Calculated properties

* La- and Mo-codoped o-ZrO2 (Pca2₁), La at 12.5% and Mo at 6.25% of the cation sublattice, stress-free, one quasi-random Zr26La4Mo2O64 cell, single domain, axis 1 the long one and 3 along the polarization as counted from fluorite: DFT (LDA) (remark: not checked against measurements) elastic stiffness C11 303 GPa, elastic stiffness C22 326 GPa, elastic stiffness C33 337 GPa, elastic stiffness C23 137 GPa, elastic stiffness C13 119 GPa, elastic stiffness C12 127 GPa
* the gas-phase ion-pair formation e⁻ + CoH(cod) → Co(cod)⁺ + H⁻ + e⁻, cod: 1,5-cyclooctadiene: r²SCAN-D4//ωB97X-D3(BJ) (remark: not checked against measurements; a ground state's spin is unsure) reaction threshold energy from thermochemistry at 0 K 7.46 eV
* α-AlF3(01-12) at its fivefold-coordinated site, reaction Al* + 3 F* + 2 Hdmae(g) → Al vacancy + AlF(dmae)2(g) + 2 HF(g) (dmae = 2-dimethylaminoethoxide) at a top Al atom (originally bonded to 5 F), 1.92 nm² cell: ωB97M-V//r²SCAN+rVV10 (remark: r2SCAN+rVV10 missed its lab check on which materials etch) overall reaction energy per atom removed 4.37 eV
* a Ga dangling bond (backed by three N) near the interface of SiO2 on the polar faces of GaN, 0.7 Å into the GaN from interface 1, the Ga face, (0001), of GaN against SiO2, total charge 0, reaction: among the atoms of Ga-H + NH3, a step that breaks Ga-H and N-H and forms Ga-N and H-H: HISS (remark: one path at one site in one model; not checked against measurements) ΔE_rxn 1.37 eV
* alpha-Al2O3 (space group R-3c), Zr on Al's site next to Zr on Al's site, charge -1, spin 1/2, about Ci symmetry, nucleus: Al with 6 O at 1.74 to 2.05 Å, 3.33 Å from the atom with the most spin, mean of 2 alike: r²SCAN on HSE06 geometries (remark: the isotropic part lacks core polarization) ²⁷Al Fermi contact coupling A_iso 18.1 MHz, b(²⁷Al) = (A_∥ − A_iso)/2 1.09 MHz
* alpha-quartz silica, pair made of germanium on the silicon site and carbon on the silicon site (GeSi–CSi), net spin 1 μB at charge +1 and 0 μB at charge 0: HISS (remark: such values missed their lab check) E_em^vert (e⁻ capture, initial q = +1) 4.43 eV, E_opt (vertical), hole photoionization to the valence band from charge +1 4.55 eV
* clean Ru(0001) surface, band of the antisymmetric C-H stretch of CH3 bonded to O (2 modes per cell) at the reacting site before the step OMe* → O* + CH3* (earlier: OMe is adsorbed alone), 1.0 nm² cell: rev-vdW-DF2 (remark: not checked against measurements) infrared band strength per cell for out-of-plane polarisation 0.0 km/mol
* elementary step *SiCl3I → *SiCl3 + *I on the Si/Ti-terminated (131) facet of TiSi2 (C54 structure, a < b < c): harmonic transition-state theory on RPBE//rev-vdW-DF2 (remark: an adsorbate has partly split; it probably has a faster way to split) lg(k_fwd/s⁻¹) at 200 °C 11.3, lg(k_fwd/s⁻¹) at 300 °C 11.5, lg(k_fwd/s⁻¹) at 400 °C 11.6
* the reaction Si2H6* → 2 SiH3* on Si-terminated Mo3Si(110) precovered with 3.7 N(CH3)2 per nm², 1.35 nm² cell: RPBE//rev-vdW-DF2 (remark: the layer rearranges into a higher form than its reference, and a lower one may exist; an adsorbate has partly split; an adsorbed state may be short-lived; the search may have missed a lower arrangement of the layer; the top lies below the separated reactants or products) energy barrier for the surface reaction from the adsorbed initial state 0.33 eV
* bare bixbyite-type Y2O3(111), reaction YCl3* + DME(g) → YCl3(DME)* (DME = 1,2-dimethoxyethane) at a top Y atom (originally bonded to 5 O), 1.94 nm² cell: HSE06-D3(BJ)//r²SCAN+rVV10 (remark: not checked against measurements; a state may be metastable) ΔE of ligand uptake -0.69 eV
* reaction NH* → H* + N* on Al/Co-terminated CoAl(110) precovered with 6.6 AlCl per nm², 0.91 nm² cell: harmonic transition-state theory on rev-vdW-DF2 (remark: this method missed its lab check on clean surfaces' barriers; the barrier may be too high, as the path starts above the reactants' lowest state; the layer rearranges into a higher form than its reference, and a lower one may exist) lg(k_fwd/s⁻¹) at 200 °C -4.0, lg(k_fwd/s⁻¹) at 300 °C -0.9, lg(k_fwd/s⁻¹) at 400 °C 1.2, log10 of the backward rate constant in site⁻¹ s⁻¹ at 300 °C and unit coverages -2.0
* gaseous ScCp2(SH), name: bis(cyclopentadienyl)(sulfanyl)scandium: binary-encounter-Bethe (BEB) theory on Hartree-Fock orbitals with an ωB97M-V threshold (remark: not checked against measurements) total electron ionization (EI) cross-section maximum 28.7 Å², peak position of the electron-impact ionization cross section 70 eV
* diffusion of the pair of substitutional Zn and a vacancy on Si sites along the (110) twin boundary in MnP-type NiSi: DFT-PBEsol (remark: not checked against measurements) activation energy for migration along [001] 1.78 eV, activation energy for migration along [1-10] 1.78 eV, lowest-direction migration energy relative to bulk 0.35 eV, migration barrier in the easiest direction minus the bulk's, plus the segregation energy -0.63 eV
* copper dialuminide (space group I4/mcm), substrate-free layer, 0.99 nm thick, parallel to the (110) plane, 9 atomic layers, both faces Al-terminated and cut 1.35 Å above the next Al layer, with 4.9 Cl atoms/nm² adsorbed in an ordered layer on the top face, 300 K, current along [1-1-1]: PBEsol on rescaled r²SCAN geometries (remark: not checked against measurements) ballistic conductance divided by width (G_b/W) 7.18 G₀/nm, area-specific ballistic conductance G_bal/A 0.561 ×10¹⁵ S/m², conductance per unit cross section relative to bulk in the ballistic limit 0.571, electrical conductivity normalized to the bulk value for the same constant relaxation time 0.376, ballistic conductance normalized to the clean-film value in the same crystallographic direction 0.579
* amorphous Ga-Zn mixed oxide with a molar Ga-to-Zn ratio of 1:1, O atom (bonded to 2 Ga and 1 Zn at 1.85 to 1.99 Å), defect-free, quenched sample 5: DFT (r2SCAN) (remark: such values missed their lab check; a learned potential made the glass) ¹⁷O NMR quadrupolar coupling parameter C_Q 5.06 MHz, EFG asymmetry parameter η 0.58
* aqueous-phase oxidation of GeH2(OH)-SnH3 (a model cluster for GeSn) with H2O2 at the Ge-Sn bond, 3 further explicit waters, etchant at 1 mol/L, multistep oxidation: PBE0-D3(BJ)/SMD//B3LYP-D4 (remark: this method missed its lab check; the change with temperature is unreliable) log₁₀(k_TST/s⁻¹) per bond (80 °C, [etchant] = 1 M) -6.2